First-principles data

crystal	space group	system	theory	remark	result
ordered Ba0.5Sr0.5TiO3	P4/mmm	1:1 superlattice	PBE	-	mean atomic volume 12.8 Å³/atom
AsSbSe2Te	-	sheet, two layers, parallel, Se over Se	HSE06@PBE	-	calculated bandgap 0.93 eV
Nb-In-Pt compound Nb6InPt	P-4m2	2:2 superlattice	r2SCAN	-	ρ_calc 10.04 g/cm3; average nearest-neighbor distance 2.647 Å; unit cell dimension a 5.217 Å; lattice constant c 10.55 Å; average distance from Pt to its 12 nearest neighbors 2.898 Å; average distance from In to its 12 nearest neighbors 2.957 Å
Pd-Au-Sn-Bi compound PdAuSn4Bi4	P2221	2:2 superlattice	MACE-MPA-0 (machine-learned potential)	-	mean atomic volume 27.6 Å³/atom
EuSrAu2As2	P-3m1	-	PET-OMat-S (machine-learned potential)	-	elastic constant C44 25.18 GPa; ω_max(Γ) of the simulation cell 157.6 cm^-1; Hill-averaged Poisson ratio 0.284; polycrystalline longitudinal elastic wave velocity vl 3.311 km/s; polycrystalline transverse sound velocity 1.818 km/s; θD from the mean sound velocity 206.9 K
ordered In0.5Ga0.5S	-	isolated sheet, 180°-twisted bilayer with S in the hollow position	r2SCAN+D3(BJ)	doubtful	ionization potential 6.62 eV
TiMoSiGe	P-6m2	4 + 4 superlattice	r2SCAN	-	near-Fermi-level density of states (DOS, window half-width ≈ 0.4 eV) 0.540 states/eV per atom
paraelectric LiTaO3	-	-	PBE	doubtful	electron effective mass 0.65 mₑ
V3Mn3Pb2	P-6m2	-	PET-OMat-S (machine-learned potential)	-	E_form 0.26 eV atom⁻¹
tin selenide SnSe2	-	isolated sheet, bilayer, parallel stacking, Se over Se	HSE06@PBE	-	conduction band minimum below the vacuum level 5.10 eV
Bi2Te2S	-	isolated sheet, bilayer, parallel stacking, Te over Te	HSE06@PBE	-	calculated smallest valence-to-conduction band gap at the same k-point 1.397 eV
ordered PbGe0.5Si0.5	P-4m2	-	SCAN	doubtful: it includes the strain energy of another functional's geometry	E_form 0.34 eV atom⁻¹